Calculations on HCOOH(ads) on Ru(10-15) at a preadsorbed dmpd coverage of 1.2 nm⁻² (1.69 nm² cell, dmpd: 2,4-dimethylpentadienyl) with r2SCAN+rVV10//rev-vdW-DF2 (remark: the same calculation in rev-vdW-DF2 missed its lab check on clean surfaces; an adsorbed state may be short-lived; the clean surface's cell may differ in width) yield a change in adsorption energy relative to the clean surface (positive = weaker binding) of 0.14 eV.